PBEsol+U+V (U and V by linear response) run on CrAgF3 (C2/c), element: Cr finished: maximum local magnetic moment (PBEsol+U+V) = 3.11 μB
PBEsol+U+V (U and V by linear response) run on TcTiO4 (Cmmm), element: Tc finished: maximum local magnetic moment (PBEsol+U+V) = 1.70 μB
PBEsol+U+V (U and V by linear response) run on CoLiF4 (P21/c), element: Co finished: maximum local magnetic moment (PBEsol+U+V) = 3.00 μB